Computed values

Mg3ZnV8O16 (C2) by r2SCAN+U → electron occupation of the 3d subshell per zinc atom 9.9, Zn 3d-band center vs. VBM (occupied states) -5.99 eV, electron occupation of the 3d subshell per vanadium atom 3.1, V 3d-band center vs. VBM (occupied states) -2.36 eV, electron occupation of the 2p subshell per oxygen atom 5.1, O 2p-band center vs. VBM (occupied states) -4.41 eV
U₃O₈ (Cmmm) by r2SCAN+U → electron occupation of the 6d subshell per uranium atom 1.5, U 6d-band center vs. VBM (occupied states) -4.05 eV, electron occupation of the 5f subshell per uranium atom 2.4, U 5f-band center vs. VBM (occupied states) -2.09 eV, electron occupation of the 2p subshell per oxygen atom 4.5, O 2p-band center vs. VBM (occupied states) -3.01 eV
CaMgNbO4F (C2/c) by r2SCAN meta-GGA → electron occupation of the 4d subshell per niobium atom 2.7, Nb 4d-band center vs. VBM (occupied states) -2.53 eV, electron occupation of the 2p subshell per oxygen atom 5.0, O 2p-band center vs. VBM (occupied states) -1.34 eV, electron occupation of the 2p subshell per fluorine atom 5.8, F 2p-band center vs. VBM (occupied states) -2.67 eV
VRh₃Ga₂ (P4/mmm) by r2SCAN meta-GGA → electron occupation of the 3d subshell per vanadium atom 3.7, centre of gravity of the occupied V 3d states with respect to the Fermi energy -2.13 eV, electron occupation of the 4d subshell per rhodium atom 8.4, centre of gravity of the occupied Rh 4d states with respect to the Fermi energy -3.09 eV, electron occupation of the 4s subshell per gallium atom 1.0, centre of gravity of the occupied Ga 4s states with respect to the Fermi energy -8.04 eV
Bi₂NiMnO₆ (R3) by r2SCAN+U → electron occupation of the 3d subshell per manganese atom 4.8, Mn 3d-band center vs. VBM (occupied states) -4.19 eV, electron occupation of the 2p subshell per oxygen atom 5.0, O 2p-band center vs. VBM (occupied states) -3.01 eV
filled skutterudite TbFe₄P₁₂ by r2SCAN meta-GGA → electron occupation of the 5d subshell per terbium atom 2.2, centre of gravity of the occupied Tb 5d states with respect to the Fermi energy -4.30 eV, electron occupation of the 3d subshell per iron atom 7.1, centre of gravity of the occupied Fe 3d states with respect to the Fermi energy -1.40 eV, electron occupation of the 3p subshell per phosphorus atom 3.4, centre of gravity of the occupied P 3p states with respect to the Fermi energy -3.95 eV
BaTiO3 (C2/m) by r2SCAN meta-GGA → electron occupation of the 5p subshell per barium atom 5.9, Ba 5p-band center vs. VBM (occupied states) -10.51 eV, electron occupation of the 3d subshell per titanium atom 2.1, Ti 3d-band center vs. VBM (occupied states) -2.37 eV, electron occupation of the 2p subshell per oxygen atom 5.1, O 2p-band center vs. VBM (occupied states) -1.59 eV
Cr₄Se₃S₃ (R3) by r2SCAN meta-GGA → electron occupation of the 3d subshell per chromium atom 4.7, Cr 3d-band center vs. VBM (occupied states) -2.37 eV, electron occupation of the 4p subshell per selenium atom 4.6, Se 4p-band center vs. VBM (occupied states) -2.93 eV, electron occupation of the 3p subshell per sulfur atom 4.7, S 3p-band center vs. VBM (occupied states) -3.35 eV